Ga5P3Se3 (Pmm2) by PET-MAD-S 1.6 (machine-learned potential) -> E_form -0.60 eV per atom